HSE06 on r2SCAN geometries gives an In atom (bonded to 6 O at 2.13 to 2.26 Å) in amorphous In-Zn oxide (In:Zn = 1:1) (defect-free, quenched sample 2) (remark: such values missed their lab check, which had only other elements; a learned potential made the glass) a quadrupole coupling constant C_Q of ¹¹⁵In of -158 MHz.
LAK on r2SCAN geometries gives an In atom (bonded to 5 O; 3.67 Å from the defect) at interstitial H (charge -1; as a hydroxyl; nearest metals Ga at 2.4 Å, Zn at 2.5 Å, Ga at 3.1 Å, Ga at 3.6 Å and Zn at 3.6 Å) in amorphous InGaZnO4 with a low mass density of 5.24 g cm⁻³ (remark: such values missed their lab check, which had only other elements; a learned potential made the glass; it may ionize in a larger cell; metals trap two of the electrons, and in HSE06 such forms are almost never as stable as charge +1; includes a lasting rearrangement of the glass) a quadrupole coupling constant C_Q of ¹¹⁵In of -139 MHz.
LAK on r2SCAN geometries gives an In atom (bonded to 6 O at 2.13 to 2.38 Å) in amorphous In-Ga-Zn oxide (In:Ga:Zn = 5:1:3) (defect-free, quenched sample 1) (remark: such values missed their lab check, which had only other elements; a learned potential made the glass) a quadrupole coupling constant C_Q of ¹¹⁵In of 186 MHz.
LAK on r2SCAN geometries predicts that an In atom (with a share of the trapped electrons; neighbours O at 2.16, 2.18, 2.19, 2.23 and 2.65 Å; nearest metal In at 2.83 Å; 5.0 Å from the defect) at interstitial H (charge -1; as a hydroxyl; nearest metals Zn at 2.3 Å, In at 2.6 Å, In at 2.7 Å, In at 3.0 Å and In at 3.0 Å) in amorphous mixed oxide of indium, gallium and zinc in the atomic proportions 2:1:1 (remark: such values missed their lab check, which had only other elements; a learned potential made the glass; it may ionize in a larger cell; metals trap two of the electrons, and in HSE06 such forms are almost never as stable as charge +1; the sign means little, as η is near 1) has a quadrupole coupling constant C_Q of ¹¹⁵In of 223 MHz and an EFG asymmetry parameter η of 0.94.
LAK on r2SCAN geometries predicts that an In atom (with a share of the trapped electrons; neighbours O at 2.11, 2.14, 2.18, 2.22 and 2.43 Å; nearest metal In at 2.79 Å; 3.56 Å from the defect) at an O vacancy holding one H (charge -1; as H on metal; the missing O was bonded to 1 In, 1 Ga and 1 Zn; nearest metals Ga at 1.9 Å, Zn at 1.9 Å, In at 2.2 Å, In at 3.5 Å and Ga at 3.5 Å) in amorphous mixed oxide of indium, gallium and zinc in the atomic proportions 2:1:2 (remark: such values missed their lab check, which had only other elements; a learned potential made the glass; it may ionize in a larger cell; metals trap two of the electrons, and in HSE06 such forms are almost never as stable as charge +1) has a quadrupole coupling constant C_Q of ¹¹⁵In of -164 MHz and an EFG asymmetry parameter η of 0.76.
r2SCAN gives an In atom (bonded to 5 O at 2.03 to 2.49 Å) in amorphous mixed oxide of indium, gallium and zinc in the atomic proportions 3:1:2 (defect-free, quenched sample 3) (remark: such values missed their lab check, which had only other elements; a learned potential made the glass) a quadrupole coupling constant C_Q of ¹¹⁵In of 210 MHz and an EFG asymmetry parameter η of 0.72.
LAK on r2SCAN geometries predicts that an In atom (neighbours O at 2.09, 2.13, 2.16, 2.17 and 2.35 Å; H at 1.90 Å; nearest metal In at 3.05 Å; 1.9 Å from the defect) at interstitial H (charge -1; as H on metal; nearest metals In at 1.9 Å, In at 2.0 Å, In at 3.2 Å, In at 3.4 Å and In at 3.5 Å) in amorphous In-Ga-O with In:Ga = 3:1 (remark: such values missed their lab check, which had only other elements; a learned potential made the glass; usually not the lowest form at this charge) has a quadrupole coupling constant C_Q of ¹¹⁵In of 108 MHz and an EFG asymmetry parameter η of 0.83.
r2SCAN predicts that an In atom (bonded to 5 O and 1 H; to 6 O without the defect; 2.13 Å from the defect) at an O vacancy holding two H (charge 0; as two H on metals; the missing O was bonded to 4 In; nearest metals In at 2.1 Å, In at 2.2 Å, In at 2.6 Å, In at 2.6 Å and In at 3.5 Å) in amorphous In-Ga oxide (In:Ga = 2:1) (remark: such values missed their lab check, which had only other elements; a learned potential made the glass) has a quadrupole coupling constant C_Q of ¹¹⁵In of -131 MHz and an EFG asymmetry parameter η of 0.74.
r2SCAN with semicore states gives an In atom (bonded to 5 O at 2.07 to 2.24 Å) in amorphous In-Zn-O with In:Zn = 2:1 (defect-free, quenched sample 1) (remark: such values missed their lab check, which had only other elements; a learned potential made the glass) a quadrupole coupling constant C_Q of ¹¹⁵In of -321 MHz.
r2SCAN gives an In atom (bonded to 6 O; 3.53 Å from the defect) at interstitial H (charge -1; as a hydroxyl; nearest metals In at 2.5 Å, In at 2.8 Å, In at 2.8 Å, Ga at 2.8 Å and Zn at 2.9 Å) in amorphous mixed oxide of indium, gallium and zinc in the atomic proportions 10:1:1 (remark: such values missed their lab check, which had only other elements; a learned potential made the glass; it may ionize in a larger cell; metals trap two of the electrons, and in HSE06 such forms are almost never as stable as charge +1; includes a lasting rearrangement of the glass) a quadrupole coupling constant C_Q of ¹¹⁵In of -105 MHz and an EFG asymmetry parameter η of 0.46.
HSE06 on r2SCAN geometries gives an In atom (bonded to 5 O; 3.78 Å from the defect) at an O vacancy holding one H (charge -1; as H on metal; the missing O was bonded to 1 In, 1 Ga and 2 Zn; nearest metals In at 1.4 Å, In at 2.1 Å, In at 2.1 Å, Zn at 3.0 Å and Ga at 3.4 Å) in amorphous mixed oxide of indium, gallium and zinc in the atomic proportions 4:2:3 (remark: such values missed their lab check, which had only other elements; a learned potential made the glass; metals trap two of the electrons, and in HSE06 such forms are almost never as stable as charge +1) a quadrupole coupling constant C_Q of ¹¹⁵In of -195 MHz.
r2SCAN predicts that an In atom (bonded to 5 O; 2.42 Å from the defect) at interstitial H (charge -1; as a hydroxyl; nearest metals In at 2.2 Å, In at 2.4 Å, In at 2.5 Å, In at 3.0 Å and In at 3.4 Å) in a-In2O3 (remark: such values missed their lab check, which had only other elements; a learned potential made the glass; it may ionize in a larger cell; metals trap two of the electrons, and in HSE06 such forms are almost never as stable as charge +1) has a quadrupole coupling constant C_Q of ¹¹⁵In of -246 MHz and an EFG asymmetry parameter η of 0.66.
HSE06 on r2SCAN geometries predicts that an In atom (bonded to 5 O; 2.29 Å from the defect) at an O vacancy (charge +2; the missing O was bonded to 4 In; nearest metals In at 2.3 Å, In at 2.5 Å, In at 2.6 Å, In at 2.7 Å and Zn at 3.2 Å) in amorphous In-Zn-O with In:Zn = 5:1 (remark: such values missed their lab check, which had only other elements; a learned potential made the glass) has a quadrupole coupling constant C_Q of ¹¹⁵In of 327 MHz.
HSE06 on r2SCAN geometries gives an In atom (bonded to 5 O; 3.37 Å from the defect) at an O vacancy (charge 0; the missing O was bonded to 3 In; nearest metals In at 1.3 Å, In at 2.2 Å, In at 3.0 Å, Zn at 3.3 Å and In at 3.3 Å) in amorphous mixed oxide of indium, gallium and zinc in the atomic proportions 5:1:6 (remark: such values missed their lab check, which had only other elements; a learned potential made the glass; includes a lasting rearrangement of the glass; the sign means little, as η is near 1) a quadrupole coupling constant C_Q of ¹¹⁵In of -157 MHz.
LAK on r2SCAN geometries predicts that an In atom (bonded to 5 O; 3.58 Å from the defect) at an O vacancy holding one H (charge +1; as H on metal; the missing O was bonded to 1 In, 2 Ga and 1 Zn; nearest metals Ga at 1.8 Å, Zn at 2.0 Å, Ga at 2.3 Å, In at 2.6 Å and In at 3.3 Å) in amorphous mixed oxide of indium, gallium and zinc in the atomic proportions 2:1:3 (remark: such values missed their lab check, which had only other elements; a learned potential made the glass) has a quadrupole coupling constant C_Q of ¹¹⁵In of 173 MHz.
LAK on r2SCAN geometries predicts that an In atom (bonded to 6 O at 2.01 to 2.39 Å) in amorphous In-Ga-Zn oxide (In:Ga:Zn = 1:4:1) (defect-free, quenched sample 1) (remark: such values missed their lab check, which had only other elements; a learned potential made the glass) has a quadrupole coupling constant C_Q of ¹¹⁵In of -325 MHz.